{"compound": "Mn₃Co₄Ge", "space_group": "I4/mmm", "method": "r²SCAN", "nearest neighbours (Mn–Co) [Å]": 2.45, "nearest neighbours (Co–Ge) [Å]": 2.47}
{"compound": "Cs₂PtBr₃Cl", "space_group": "Amm2", "method": "r²SCAN+rVV10", "electron mass (along b) [m_e]": 0.57, "electron mass (along c) [m_e]": 0.68, "electron mass (along a) [m_e]": 14}